Simulation summary

| formula | space group | functional | nearest neighbours (Cu–O) [Å] | nearest neighbours (La–O) [Å] |
|---|---|---|---|---|
| La2Cu2O5 | Cc | r2SCAN+U | 1.88 | 2.38 |